DFT-PBEsol run on tetragonal GaLi2BSe4 (I-4, tetragonal), in the Li2GaBS4 lattice (remark: without LO-TO splitting) finished: highest optical phonon frequency at Γ = 657 1/cm
DFT-PBEsol run on rhombohedral BaSb2Al2O7 (R32, rhombohedral), +2.4% strain along the [11-20] axis, no transverse cell relaxation (remark: without LO-TO splitting) finished: highest optical phonon frequency at Γ = 966 1/cm
DFT-PBEsol run on rhombohedral LiBiS2 (lithium bismuth sulfide) (R-3m, rhombohedral) (remark: without LO-TO splitting) finished: highest optical phonon frequency at Γ = 268 1/cm
DFT-PBEsol run on orthorhombic Al2Ga2N3P (Cmm2, orthorhombic), biaxial ε_∥ = +1%, (001) plane (remark: without LO-TO splitting) finished: highest optical phonon frequency at Γ = 590 1/cm
DFT-r2SCAN run on monoclinic Ag-Al compound Ag2Al (P21/m, monoclinic) (remark: without LO-TO splitting) finished: highest optical phonon frequency at Γ = 265 1/cm
MACE-MPA-0+D3(BJ) (machine-learned potential) run on monoclinic AsSeCl (P21/m, monoclinic) (remark: without LO-TO splitting) finished: highest optical phonon frequency at Γ = 269 1/cm
DFT-r2SCAN run on hexagonal YNbN2 (yttrium niobium nitride) (P63/mmc, hexagonal), biaxial ε_∥ = +1.5%, (0001) plane (remark: without LO-TO splitting) finished: highest optical phonon frequency at Γ = 663 1/cm
DFT-PBEsol run on Pb2SnF8 (C2/m) (remark: without LO-TO splitting) finished: highest optical phonon frequency at Γ = 567 1/cm
DFT-PBEsol run on cubic Zr-Ru-Fe-Pb compound ZrRuFePb (F-43m, cubic), in the ZrRuFeSn lattice (remark: without LO-TO splitting) finished: highest optical phonon frequency at Γ = 224 1/cm
SevenNet-0 (machine-learned potential) run on VTi3Si2Ge2 (Pm) (remark: without LO-TO splitting) finished: highest optical phonon frequency at Γ = 346 1/cm
DFT-PBEsol run on trigonal SrAl2C2 (strontium aluminum carbide) (P-3m1, trigonal) (remark: without LO-TO splitting) finished: highest optical phonon frequency at Γ = 559 1/cm
r²SCAN+D3(BJ) run on ZrTiSnS6 (P3m1), -1% uniaxial strain along [11-20] (remark: without LO-TO splitting) finished: highest optical phonon frequency at Γ = 378 1/cm
DFT-HSE06 run on rhombohedral Mo-Al compound MoAl4 (R-3m, rhombohedral) (remark: without LO-TO splitting) finished: highest optical phonon frequency at Γ = 335 1/cm
DFT-HSE06 run on orthorhombic Mo-Ga compound MoGa (Cmcm, orthorhombic) (remark: without LO-TO splitting) finished: highest optical phonon frequency at Γ = 274 1/cm
GFN1-xTB (tight binding) run on rhombohedral Al7P2As3Sb2 (R3m, rhombohedral) (remark: without LO-TO splitting) finished: highest optical phonon frequency at Γ = 461 1/cm
DFT (LDA) run on BaPtWO6 (P312) (remark: without LO-TO splitting) finished: highest optical phonon frequency at Γ = 757 1/cm